Computed values

rhombohedral Sc4MgB4ON2 (No. 166) (no spin) was studied in DFT (r2SCAN), where its mass density equals 3.71 g cm⁻³, its cohesive energy equals 6.18 eV/atom and its density of states at the Fermi energy equals 0.164 per eV per atom. Within DFT (PBEsol), tetragonal Mg4In3H2 (No. 139) is found to have a mass density of 4.59 g cm⁻³, a formation energy with respect to competing phases of 22 meV atom⁻¹ and a density of states at the Fermi energy of 0.29 per eV per atom. Measurements on TaO2 (P42/mnm) find a density of 10 g/cm³ (tetragonal, 298 K). Within DFT (r2SCAN), rutile TaO2 (P42/mnm) is found to have a mass density of 10.06 g cm⁻³, a formation energy with respect to competing phases of 84 meV atom⁻¹, a cohesive energy of 7.35 eV/atom and a density of states at the Fermi energy of 0.37 per eV per atom. Within r²SCAN+rVV10, rhombohedral K3NaSn4O6 (No. 146) is found to have a mass density of 4.36 g cm⁻³, a formation energy with respect to competing phases of 46 meV atom⁻¹ and a cohesive energy of 4.10 eV/atom.